F/a-Al$_2$O$_3$ at 7.2 F atoms nm⁻², surface Al atom (bonded to F and 3 O, and to O of the adsorbate; 1.5 Å below the adsorbate-free surface's top heavy atom) beside intact adsorbed AlMe2(OiPr), coverage 0.90 × 10¹⁴ cm⁻² by r²SCAN on r²SCAN+rVV10 geometries (remark: one small patch, and a learned potential made the glass; the surface is metastable, as it has a lower form; a bond of the surface opens) -> ground-state q$_{Bader}$(Al) 2.52 e, Bader charge of Al with the core hole (hole charge included) 2.97 e
wurtzite AlN in P63mc, Be on Al's site next to S on N's site, charge 0 by r2SCAN -> avg. Bader charge (2 Al sites, 3.7 Å from defect center) 2.40 e, Bader charge of one N atom 5.4 Å from the defect center -2.40 e